formula & system & method & remark & result \\
\hline
gas-phase proton-transfer reaction SiHCl$_{3}$ + CH$_{3}$OH → SiHCl$_{2}$OCH$_{3}$ + HCl & - & PW6B95-D3(BJ)//ωB97X-D3(BJ) & the same calculation in ωB97M-V missed its lab check on activation energies & ΔH‡(298 K) relative to separated reactants on the singlet surface 48.9 kJ/mol \\
gas-phase reaction Pt(MeCp)HMe2 → Pt(MeCp)Me + CH4 & - & ωB97M(2)//PBE0-D3(BJ) & not checked against measurements; the saddle lies below the separated products & ΔH‡_298K for a single step 70.6 kJ/mol \\
gas-phase reaction Hf(CH3O)3Cp + Si(NH2)4 → Hf(NHSi(NH2)3)(CH3O)2Cp + CH3OH & second reactant: a molecular model of an amino group; surface modeled: silicon nitride & ωB97M-V//ωB97X-D3(BJ) & not checked against measurements; the saddle lies below the separated products; another of the model's groups binds in the highest saddle, which may lie too low & ΔH‡(298 K) relative to separated reactants on the singlet surface -8.2 kJ/mol \\
gas-phase proton-transfer reaction NiCl$_{2}$ + HCOOH → Ni(HCOO)Cl + HCl & - & ωB97M-V//ωB97X-D3(BJ) & this method missed its lab check on activation energies; the saddle lies below the separated products & TS enthalpy relative to isolated reactants (triplet surface, T = 298 K) -23.6 kJ/mol \\